compound, case, theory, remark, result
an O vacancy with added 2 F near the interface of amorphous Al2O3 on amorphous InGaZnO4, 6.4 Å into the amorphous InGaZnO4 from interface 1, HSE06, one site in one model; the defect moves or rebonds away from this site; a lower structure may be missing; not checked against measurements, "energy released on binding 2 free F atoms, for EF = E_VBM of amorphous InGaZnO₄ 2.66 eV; binding energy of 2 F relative to free atoms (positive = bound), with the Fermi level at midgap of amorphous InGaZnO₄ 5.28 eV; total energy gain from adding 2 free F atoms, with the Fermi level at the bottom of the conduction band of amorphous InGaZnO₄ 7.90 eV"
"O vacancy plus 2 F near the a-SiO₂/a-InGaZnO₄ heterointerface, model 2", 5.7 angstroms inside the SiO₂ (amorphous) from interface 2, HISS, one site in one model; not checked against measurements, "passivation energy gain relative to 2 free F atoms (positive = bound), for charge 0 both with and without the added atoms 12.02 eV; energy released on binding 2 free F atoms, for EF = E_VBM of amorphous InGaZnO₄ 5.87 eV; binding energy of 2 F relative to free atoms (positive = bound), with the Fermi level at midgap of amorphous InGaZnO₄ 9.42 eV; total energy gain from adding 2 free F atoms, with the Fermi level at the bottom of the conduction band of amorphous InGaZnO₄ 12.02 eV"
V_O–2F complex near the interface of a-Al₂O₃ on a-In₃GaZn₂O₈, 2.6 angstroms inside the In₃GaZn₂O₈ (amorphous) from interface 1, HSE06, one site in one model; not checked against measurements, "passivation energy gain relative to 2 free F atoms (positive = bound), for charge 0 both with and without the added atoms 8.98 eV; total energy gain from adding 2 free F atoms, with the Fermi level at the bottom of the conduction band of amorphous In₃GaZn₂O₈ 8.98 eV"
an O vacancy with added 2 F near the interface of amorphous HfO2 on amorphous In2O3, 2.0 Å into the amorphous HfO2 from interface 1, HSE06, one site in one model; a lower structure may be missing; not checked against measurements, "energy released on binding 2 free F atoms, for EF = E_VBM of amorphous In₂O₃ 5.14 eV; binding energy of 2 F relative to free atoms (positive = bound), with the Fermi level at midgap of amorphous In₂O₃ 6.30 eV; total energy gain from adding 2 free F atoms, with the Fermi level at the bottom of the conduction band of amorphous In₂O₃ 8.33 eV"
an O vacancy with added 2 F near the interface of amorphous HfO2 on amorphous InGaZnO4, 2.4 Å into the amorphous InGaZnO4 from interface 1, HISS, one site in one model; includes a wider rearrangement of the stack; not checked against measurements, "passivation energy gain relative to 2 free F atoms (positive = bound), for charge 0 both with and without the added atoms 9.22 eV"
V_O–2F complex near the interface of a-HfO₂ on a-In₃GaZn₂O₈, 0.5 angstroms inside the In₃GaZn₂O₈ (amorphous) from interface 2, r2SCAN, one site in one model; the defect moves or rebonds away from this site; a lower structure may be missing; not checked against measurements, "energy released on binding 2 free F atoms, for EF = E_VBM of amorphous In₃GaZn₂O₈ 6.10 eV; binding energy of 2 F relative to free atoms (positive = bound), with the Fermi level at midgap of amorphous In₃GaZn₂O₈ 7.28 eV; total energy gain from adding 2 free F atoms, with the Fermi level at the bottom of the conduction band of amorphous In₃GaZn₂O₈ 8.47 eV"
V_O–2F complex near the interface of a-HfO₂ on a-InGa₃Zn₂O₈, 1.0 angstroms inside the HfO₂ (amorphous) from interface 1, HISS, one site in one model; not checked against measurements, "passivation energy gain relative to 2 free F atoms (positive = bound), for charge +1 both with and without the added atoms 9.47 eV; passivation energy gain relative to 2 free F atoms (positive = bound), for charge 0 both with and without the added atoms 13.60 eV"